1. SiH3CH3* → CH3* + SiH3* on I-precovered, Si-terminated TaSi2(10-12) (6.5 I/nm²), 1.53 nm² cell: optB88-vdW//rev-vdW-DF2 (remark: the same calculation in rev-vdW-DF2 missed its lab check on clean surfaces' barriers; the barrier may be far too high, as the path may not begin at the reactant's lowest pose; the surface itself rearranges; the search may have missed a lower arrangement of the layer; only an estimate, as no saddle converged) energy of the transition state relative to the gas-phase reactant 1.89 eV
2. reaction Co(CO)4* → Co(CO)3* + CO* on the Co/Si termination of CoSi(100) precovered by Cl at 6.8 per nm², 1.17 nm² cell: rev-vdW-DF2 (remark: this method missed its lab check on clean surfaces' barriers; the surface itself rearranges; the layer rearranges into a higher form than its reference, and a lower one may exist) energy of the transition state relative to the gas-phase reactant -1.85 eV
3. reaction Rh(cod)(Cp)* → Rh(cyclo[CCH2CH2CHCHCH2CH2CH])(Cp)* + H* on Rh(211) precovered with 1.1 (Cp) per nm², 1.78 nm² cell, cod: 1,5-cyclooctadiene: RPBE//rev-vdW-DF2 energy of the transition state relative to the gas-phase reactant 2.34 eV, energy of the transition state less that on the clean surface, both relative to the gas 1.79 eV
4. reaction Ru(cymene)(tmm)* → Ru(cyclo[C(C(CH3)2)CHCHC(CH3)CHCH])(tmm)* + H* on Ru(0001) precovered with 5.0 O per nm², 1.59 nm² cell, cymene: p-cymene, tmm: trimethylenemethane: RPBE//rev-vdW-DF2 (remark: any barrier to entering the layer is left out) energy of the transition state relative to the gas-phase reactant 2.15 eV
5. MoO2F2(ads) → MoOF2(ads) + O(ads) on Mo(110) at a CO precoverage of 10.7 nm⁻², 1.12 nm² cell: optB88-vdW//rev-vdW-DF2 (remark: the same calculation in rev-vdW-DF2 missed its lab check on clean surfaces' barriers; the layer rearranges into a higher form than its reference, and a lower one may exist; any barrier to entering the layer is left out) energy of the transition state relative to the gas-phase reactant -1.13 eV
6. the reaction MoO2Br2* → MoO2Br* + Br* on Si-terminated tetragonal MoSi2(112) precovered with 6.5 CH3 per nm², 1.24 nm² cell: optB88-vdW//rev-vdW-DF2 (remark: the same calculation in rev-vdW-DF2 missed its lab check on clean surfaces' barriers; the layer has a lower arrangement that the search missed; the saddle has no imaginary mode on a rigid slab; the surface itself rearranges; the layer rearranges into a higher form than its reference, and a lower one may exist; may include a further rebuilding of the surface) energy of the transition state relative to the gas-phase reactant -1.29 eV, energy of the transition state less that on the clean surface, both relative to the gas 1.66 eV
7. SiH2F2* → SiH2F* + F* on Ir(100): rev-vdW-DF2 (remark: this method missed its lab check; it probably has a faster way to split; only an estimate, as no saddle converged; a reactant or product has no intact minimum) energy of the transition state relative to the gas-phase reactant -0.23 eV
8. reaction Co(Me-amd)2* → Co(CH3NC(CH2)NCH3)(Me-amd)* + H* on Si-terminated CoSi2(111) precovered with 2.7 N(CH3)2 per nm², 1.49 nm² cell, Me-amd: N,N'-dimethylacetamidinate: RPBE//rev-vdW-DF2 energy of the transition state relative to the gas-phase reactant 1.56 eV, energy of the transition state less that on the clean surface, both relative to the gas 2.29 eV